{"compound": "amorphous SiO2 with 4.1 OH per nm²", "system": "tricarbonyl(trimethylenemethane)ruthenium adsorbed on a full inhibitor layer of CF3COOH (bound by CF3COOH + OH* → C2O2F3* + H2O; 3.4 per nm²), less one molecule per cell,, 1.45 nm² cell, gas at 10 Pa", "method": "transition-state theory on optB88-vdW//r2SCAN+rVV10", "remark": "not checked against measurements; one patch of a glass that a learned potential made; the slab has a lower form; with estimated vibrations", "log10 of the equilibrium fractional coverage by the intact molecule, ignoring reactions (250 °C)": -6.7}